{"compound": "Ba4ZrO6", "space_group": "R-3c", "method": "r2SCAN meta-GGA", "density [g/cm³]": 6.05, "energy above competing phases [meV/atom]": 53, "cohesive energy [eV/atom]": 5.91}
{"compound": "CdRh2O4", "space_group": "Pnma", "method": "DD-r2SCANH with spin-orbit coupling", "calculated band gap [eV]": 1.9}
{"compound": "CdMgTe₂", "space_group": "P4̄m2", "system": "P at an interstitial site", "method": "r2SCAN+rVV10", "binding energy of one added P atom [eV]": -2.49, "volume that one added P atom takes up [Å³]": 27.0, "change of the cell's net moment with one P atom added [μB]": 1}
{"compound": "VTa", "space_group": "Cmmm", "method": "r2SCAN meta-GGA", "bulk modulus [GPa]": 169}
{"compound": "Al₁₃Fe₂", "space_group": "P1̄", "system": "(023) facet", "method": "r2SCAN meta-GGA", "surface energy [J/m2]": 1.0}
{"compound": "magnesium orthovanadate", "space_group": "Cmce", "system": "Ge incorporated on the vanadium sublattice", "method": "the study of a defect (r2SCAN, along one configuration coordinate)", "width of the defect's emission band at half its height, at 300 K [eV]": 0.52, "defect's Huang-Rhys factor": 10.0}
{"compound": "Pt₃Na₂Sb", "space_group": "R3̄m", "method": "r2SCAN meta-GGA", "formation energy [eV/atom]": -0.5}
{"compound": "SnCu₃", "space_group": "P6₃/mmc", "system": "(101̄0) facet", "method": "the study of adsorption in HSE06 (starting from r2SCAN's structures)", "adsorption energy of S by HSE06 [eV]": -0.767}